At the transition-state theory on HSE06-D3(BJ)//r2SCAN+rVV10 level, the reaction O-H* + Ru(EtCp)2 → O-Ru(EtCp)* + EtCpH (Ru(EtCp)2 = bis(ethylcyclopentadienyl)ruthenium) at a full inhibitor layer of dichlorodimethylsilane (bound by SiMe2Cl2 + H* → SiC2H6Cl* + HCl; 2.8 per nm²) on amorphous SiO2 with 4.1 OH per nm² (1.45 nm² cell, gas at 10 Pa) (remark: not checked against measurements; one patch of a glass that a learned potential made; the slab has a lower form; with estimated vibrations) shows a log10 of the net rate per site in s⁻¹, ignoring competing reactions (150 °C) of -27.0, a log10 of the net rate per site in s⁻¹, ignoring competing reactions (250 °C) of -22.5 and a log10 of the net rate per site in s⁻¹, ignoring competing reactions (350 °C) of -19.4.